Calculated properties

clean monoclinic ZrO2(-111) slab, surface Zr atom (bonded to 6 O, and to N of the adsorbate; 1.0 Å below the adsorbate-free surface's top heavy atom; one of 3 alike) beside the adsorbed product of the step Hf(NEtMe)4 → Hf(NEtMe)3* + NEtMe*, 0.75 nm⁻² coverage by HSE06 ΔSCF on r2SCAN+rVV10 geometries (remark: its lab check passed, but had no case like this; the product may have lower forms; less sure for a transition metal in a compound) → core-level Zr 3d5/2 binding-energy shift (relative to the substrate's own line) -0.07 eV
am-SiO2 with a surface concentration of 4.1 Si-CH3 moieties per nm², Zr atom (bonded to 4 Cl, and to 2 O of the surface) of intact adsorbed ZrCl4, 0.69 nm⁻² coverage by r2SCAN ΔSCF on r2SCAN+rVV10 geometries (remark: not checked against measurements; one small patch, and a learned potential made the glass; at best metastable, as a reacted form is lower; less sure for a transition metal in a compound) → core-level Zr 3d5/2 binding-energy shift (relative to Zr bonded to 4 Cl in gaseous ZrCl4) -1.96 eV, initial-state part of the Zr 3d5/2 shift (relative to Zr bonded to 4 Cl in gaseous ZrCl4) -1.17 eV, final-state (screening) part of the Zr 3d5/2 shift (relative to Zr bonded to 4 Cl in gaseous ZrCl4) -0.79 eV